First-principles data

r²SCAN+rVV10 predicts that single NH3 molecule + free-standing monolayer h-BN with an 16-atom, four-ring pyrene-shaped pore and 10 rim atoms each terminated by one H (the relaxed defect's two sides differ, and one is called the upper, in its physisorption well on the upper side on the way in) has a height of its centre of mass above the sheet's mid-plane of 1.02 Å, a lateral offset d_∥ of the centre of mass relative to the defect centre of 1.19 Å, an angle between the line from the molecule's N to the mean of its H and the normal that points away from the sheet of 48 degrees, a net charge of the molecule from Bader analysis of 0.02 e, a smallest separation between nitrogen in the molecule and hydrogen in the sheet of 2.42 Å and a r_max(N–H) of the molecule of 1.017 Å.